{"compound": "SiCl3⁻ + SiH3O channel of dissociative attachment to SiCl3(OSiH3) in the gas phase", "method": "ωB97M-V//ωB97X-D3(BJ)", "remark": "not checked against measurements", "thermochemical reaction threshold ΔE(0 K) [eV]": 2.77}
{"compound": "otherwise H-terminated Si(110)", "system": "reaction SiH2Cl2(g) → SiH2Cl* + Cl* (dissociative adsorption) at two top atoms that surface each other across a trough (bare Si and bare Si), surface cell area 1.25 nm²", "method": "transition-state theory on HSE06-D3(BJ)//r²SCAN+rVV10", "remark": "r2SCAN+rVV10 missed its lab check on barriers; a lower path may exist", "common logarithm of the barrier-crossing frequency per free site, in s⁻¹, from the gas at 1 Torr and 400 °C": 1.6, "common logarithm of the barrier-crossing frequency per free site, in s⁻¹, from the gas at 1 Torr and 600 °C": 1.7, "common logarithm of the barrier-crossing frequency per free site, in s⁻¹, from the gas at 1 Torr and 800 °C": 1.8, "common logarithm of the barrier-crossing frequency per free site, in s⁻¹, from the gas at 1 Torr and 1000 °C": 1.8, "log10 of the surface reaction rate constant in s⁻¹, starting from the adsorbed state, at 400 °C": 9.1, "log10 of the surface reaction rate constant in s⁻¹, starting from the adsorbed state, at 600 °C": 9.7}
{"compound": "gaseous tBuNH2", "system": "name: tert-butylamine", "method": "binary-encounter-Bethe (BEB) theory on Hartree-Fock orbitals with an ωB97M-V threshold", "remark": "not checked against measurements", "10 eV total electron ionisation (EI) cross-section [Å²]": 0.0895, "12 eV total electron ionisation (EI) cross-section [Å²]": 0.353, "15 eV total electron ionisation (EI) cross-section [Å²]": 1.24, "20 eV total electron ionisation (EI) cross-section [Å²]": 4.03, "30 eV total electron ionisation (EI) cross-section [Å²]": 8.43, "50 eV total electron ionisation (EI) cross-section [Å²]": 12.3}
{"compound": "single F-for-O substitution in an amorphous oxide with cation composition In:Ga:Zn = 1:1:4", "system": "original O-site coordination: Ga, Zn and In at 1.86, 2.06 and 2.09 Å, respectively", "method": "HSE06 (relaxed in HSE06)", "remark": "a learned potential made the glass; not checked against measurements; one site in one model; may include the glass's own relaxation; includes a lasting rearrangement of the glass", "E_CBM - E(+/-) [eV]": -0.99}
{"compound": "overall reaction RuO4(g) + 4 CH3CH(CH3)OH(g) → Ru(s) + 4 CH3C(CH3)O(g) + 4 H2O(g)", "method": "CCSD(T) with measured sublimation enthalpies", "reaction enthalpy at 298 K [eV]": -5.51}
{"compound": "clean, unfunctionalized surface of amorphous HfO2", "system": "HfCl4 adsorbed, 1.19 nm² surface unit cell", "method": "HSE06-D3(BJ)//r²SCAN+rVV10", "remark": "not checked against measurements; one patch of a glass that a learned potential made; the adsorbed molecule has a nearly broken bond", "adsorption energy for molecular (undissociated) adsorption, negative if favorable [eV]": -3.98}
{"compound": "gas-phase reaction W(OEt)6 + H2O → W(OH)(OEt)5 + EtOH", "method": "transition-state theory on r²SCAN-D4//PBE0-D3(BJ)", "remark": "not checked against measurements; the barrier from the reactants' complex may be much higher", "log10(k′/s⁻¹), with k′ the pseudo-first-order rate constant at 100 Pa co-reactant and 200 °C": -5.4, "log10(k′/s⁻¹), with k′ the pseudo-first-order rate constant at 100 Pa co-reactant and 300 °C": -4.3, "log10(k′/s⁻¹), with k′ the pseudo-first-order rate constant at 100 Pa co-reactant and 400 °C": -3.5}
{"compound": "pseudomorphic Co film on the bare Ti-terminated TiN(111) surface", "method": "r²SCAN+rVV10", "biaxial misfit strain relative to the film's own hcp (0001) plane (tensile positive) [%]": 21.2}